magnesium zinc sulfide MgZn3S4 [P3m1], -1.5% biaxial strain in the (0001) plane by GGA-PBEsol => lowest zone-center optical phonon frequency (negative if imaginary) 49.19 cm-1
SnGe7Si4 [Cm], -1.5% biaxial strain in the (010) plane by GGA-PBE => cell length a 14.84 Å, b-axis length 4.072 Å, c-axis length 9.512 Å, density 4.443 g/cm³, average nearest-neighbor distance 2.420 Å, minimum first-shell coordination distance d_min of Si 2.347 Å
In3B3N5P [P3m1] by rev-vdW-DF2 => density of states within about 0.4 eV of the Fermi energy 0.181 states/eV per atom
KFeSe2 [C2/c] by r²SCAN => largest local magnetic moment (spin contribution) 3.334 Bohr magnetons [measured: ordered moment = 3 μB (for Fe, moment perpendicular to chain)]
barium iron lead oxide BaFe2PbO6 [P4/mmm], -1.6% biaxial strain in the (001) plane by GGA-PBEsol => density of states within about 0.2 eV of the Fermi energy 0.265 states/eV per atom, near-EF spin polarization -7.18 %, largest local magnetic moment (spin contribution) 2.793 Bohr magnetons, avg. in-plane stress (+ = tension) -4.405 GPa
tungsten molybdenum sulfide WMo3S8 [Pmm2], +1.6% biaxial strain in the (001) plane by GFN1-xTB (tight binding) (remark: doubtful: it relaxed to a cell whose proportions differ from the given one's by over 8%) => computed direct band gap 1.158 eV
indium gallium sulfide InGaS2 [P-3m1], -1.5% biaxial strain in the (0001) plane by PBE+D3(BJ) (remark: without LO-TO splitting) => top zone-centre optical mode 333 cm-1
tetragonal La2CoO4 [I4/mmm] by GGA-PBEsol => net magnetic moment μ 0.32 Bohr magnetons per atom
ZrAl2 [Fd-3m] by GGA-PBEsol => cell volume per atom 17.3 Å3/atom
Ge [Ia-3] by Tersoff (force field) => lowest zone-center optical phonon frequency (negative if imaginary) 112.5 cm-1
KLiTa2O6 [R32], at 1.5 GPa by GGA-PBEsol => cell volume per atom 11.8 Å3/atom
cadmium sulfide CdS [P6_3/mmc], +1% uniaxial strain along [11-20] by GGA-PBEsol => lowest zone-center optical phonon frequency (negative if imaginary) 55.94 cm-1
barium strontium hafnium oxide BaSrHf2O6 [P4/mmm] by GGA-PBE (remark: doubtful: it includes the strain energy of another functional's geometry) => formation energy -3.28 eV atom⁻¹
cadmium zinc telluride Cd2ZnTe3 [Cc] by GGA-PBEsol => cell volume per atom 31.9 Å3/atom
manganese iridium phosphide Mn3IrP [P-4m2] by GGA-PBE => formation energy 0.15 eV atom⁻¹
lanthanum bismuth iron oxide LaBiFe2O6 [P4/mmm] by GGA-PBEsol => formation energy -1.84 eV atom⁻¹